First-principles data

## BuPO3H2 adsorbed on amorphous SiO2 with 2.1 OSiMe3 and 2.1 OH per nm², coverage 0.69 per nm², intact
RPBE-D3//r²SCAN+rVV10 results
remark: not checked against measurements; one small patch, and a learned potential made the glass; the surface is metastable, as it has a lower form
E_ads (negative for stable adsorption): -1.15 eV